Simulation summary

atomic Mo adsorbed on Mo(110) precovered with 4.5 CN per nm², 1.12 nm² cell by rev-vdW-DF2 → shortest bond from adsorbate Mo to surface Mo 2.46 Å
MoNCl4/β-Mo2N(001) (mixed Mo/N termination) by rev-vdW-DF2 (remark: some starts fell apart, so it may be short-lived) → shortest bond from adsorbate Mo to surface Mo 3.09 Å, smallest bond length between Cl of the adsorbate and Mo of the surface 2.42 Å, smallest bond length between N of the adsorbate and Mo of the surface 2.00 Å, d_max(Mo-Cl) within the adsorbate 2.76 Å, d_Mo–N of the adsorbed species 1.72 Å
Mo(CH3NCH2) adsorbate on Mo3Si(110), Si-terminated by rev-vdW-DF2 → shortest bond from adsorbate Mo to surface Mo 2.37 Å, smallest bond length between Mo of the adsorbate and Si of the surface 2.60 Å, smallest bond length between N of the adsorbate and Si of the surface 1.87 Å, d_Mo–C of the adsorbed species 2.19 Å, d_max(C-H) within the adsorbate 1.10 Å, d_Mo–N of the adsorbed species 2.17 Å